First-principles data

Formula  Symmetry  Case  Theory  Remark  Result
HfTiSi<sub>2</sub>O<sub>8</sub>  I-4  -  DFT (PBEsol)  -  atomic volume 9.2 Å3/atom
Nb<sub>2</sub>CSn MAX phase  -  -  DFT-LDA  -  atomic volume 15.3 Å3/atom
SnO  -  sheet, +1% biaxial strain in its plane  DFT-LDA  -  lowest zone-center optical phonon frequency (negative if imaginary) 110.7 cm-1
Sn<sub>4</sub>NF<sub>4</sub>Cl  Cm  -  r2SCAN+rVV10+SOC  doubtful: it includes the strain energy of another functional's geometry  E<sub>form</sub> -1.52 eV/atom